Computed values

bare Cu(100), ordered monolayer of the sulfonic acid C12H26O3S (R-SO3H → RSO3* + ½ H2, R = dodecyl), 5.26 molecules per nm², 2 per cell | rev-vdW-DF2 (remark: this kind of calculation missed its lab check; such changes were mostly too negative) | overlayer-induced change in work function ΔW: -1.50 eV
TiO2(101) (anatase, clean surface), ordered monolayer of the carboxylic acid C19H38O2 (R-COOH → RCOO* + H*, R = octadecyl, H* on a surface anion), 3.45 molecules per nm², 2 per cell | r2SCAN+rVV10 on rev-vdW-DF2 geometries (remark: this kind of calculation missed its lab check; such changes were mostly too negative) | work function change upon coating (vacuum level shift, no band bending): -1.12 eV
bare (0001) surface of α-Al2O3, ordered monolayer of the amine C4H11N (R-NH2 → RNH2*, R = butyl), 2.56 molecules per nm², 1 per cell | r2SCAN+rVV10 on rev-vdW-DF2 geometries (remark: this kind of calculation missed its lab check; such changes were mostly too negative) | work function change upon coating (vacuum level shift, no band bending): -1.47 eV
clean TiN(100) surface, ordered monolayer of the amine C6H7N (R-NH2 → RNH2*, R = phenyl), 3.74 molecules per nm², 1 per cell | rev-vdW-DF2 (remark: this kind of calculation missed its lab check; such changes were mostly too negative) | overlayer-induced change in work function ΔW: -1.03 eV
bare Au(111) substrate, ordered monolayer of the thiol C12H10S (R-SH → RS* + ½ H2, R = biphenyl-4-yl), 4.58 molecules per nm², 2 per cell | r2SCAN+rVV10 on rev-vdW-DF2 geometries (remark: this kind of calculation missed its lab check; without the metal adatoms that real thiolates bind; such changes were mostly too negative; without the herringbone reconstruction) | overlayer-induced change in work function ΔW: -1.32 eV
Si(100)-(2×1), with one H on each dimer atom, ordered monolayer of the alkene C8H7F9 (Si-H* + R-CH=CH2 → Si-CH2CH2R*, R = 1H,1H,2H,2H-perfluorohexyl), 2.26 molecules per nm², 2 per cell | optB88-vdW on rev-vdW-DF2 geometries (remark: this kind of calculation missed its lab check; such changes were mostly too negative) | work function change upon coating (vacuum level shift, no band bending): 0.44 eV
bare (-111) surface of the monoclinic polymorph of HfO2, ordered monolayer of the phosphonic acid C6H7O3P (R-PO(OH)2 → RPO3H* + H*, R = phenyl, H* on a surface anion), 2.29 molecules per nm², 1 per cell | optB88-vdW on rev-vdW-DF2 geometries (remark: this kind of calculation missed its lab check; such changes were mostly too negative; protons moved, so the layer isn't quite the equation's product) | work function change upon coating (vacuum level shift, no band bending): -1.42 eV
bare Cu2O(111), ordered monolayer of the phosphonic acid C10H6F17O3P (R-PO(OH)2 → RPO3H* + H*, R = 1H,1H,2H,2H-perfluorodecyl, H* on a surface anion), 1.61 molecules per nm², 1 per cell | r2SCAN+rVV10 on rev-vdW-DF2 geometries (remark: this kind of calculation missed its lab check; such changes were mostly too negative; a non-stoichiometric surface may be more stable; protons moved, so the layer isn't quite the equation's product; includes a rearrangement of the surface) | work function change upon coating (vacuum level shift, no band bending): -1.19 eV